Simulation summary

| formula | symmetry | system | functional | remark | average electron effective mass [m_e] |
|---|---|---|---|---|---|
| Na₂ThAs₂ | P3̄m1 | - | r²SCAN+SOC | - | 0.64 |
| SnSi₃Te₈ | C2 | - | DFT (PBEsol) | - | 0.31 |
| LuTaSe₄ | P2/c | +3.6% shear strain between [001] and [010] | r2SCAN meta-GGA | - | 1.24 |
| CdAlAsTe | R3m | - | MS2 | - | 0.10 |
| ε-TeI₄ | - | - | r²SCAN+D3(BJ) | - | 1.11 |
| Cd₃Be₂Te₅ | Imm2 | - | DFT-LDA | - | 0.10 |
| La2TiN2S2 | I4/mmm | - | DFT (PBEsol) | doubtful: the gap is so narrow that the bands may be inverted | 0.16 |
| GdOH | R-3m | +1.5% biaxial strain in the (0001) plane | r2SCAN meta-GGA | - | 0.72 |
| Cs₂H₂Te | C2/c | -1% biaxial strain in the (010) plane | MS-PBEl | - | 0.63 |
| Ba2TiSnO6 | P4/mmm | +1.8% shear strain between [001] and [110] | WC | - | 0.39 |
| Ca₂BiI | R3̄m | - | DFT-LDA | - | 0.35 |
| TiSnPt₂S₈ | C2/m | +1.6% uniaxial strain along [001], other dimensions held | GFN1-xTB (tight binding) | doubtful | 1.78 |
| Ba3ZrTi2O9 | Pmm2 | - | r2SCAN meta-GGA | - | 0.81 |
| PbCdSeTe | P3m1 | - | WC | - | 0.35 |
| K₂TeO₂F₄ | I4/m | - | mBJ | - | 2.25 |
| C₂INO | P1̄ | - | r²SCAN+rVV10 | - | 2.10 |
| C6H6IP | P21/m | - | optB88-vdW | - | 1.22 |
| ScAgSe₂ | R3̄m | - | TASK | - | 1.07 |
| LuAgO₂ | P6₃/mmc | - | PBEsol+D3(BJ) | - | 0.49 |
| BaSrRhH₅ | Imm2 | +2.4% uniaxial strain along [100], other dimensions held | MS2 | - | 0.74 |
| CsPbCO₃H | P6̄m2 | at 3 GPa | DFT (PBEsol) | - | 0.14 |
| Na₂CdBr₄ | Cmmm | -1.5% uniaxial strain along [001] | HSE06 hybrid DFT | - | 0.37 |
| HfWO₅ | C2/m | - | r2SCAN meta-GGA | doubtful | 1.29 |
| Pb₂SSe | R3m | - | LDA (VWN) | doubtful | 0.30 |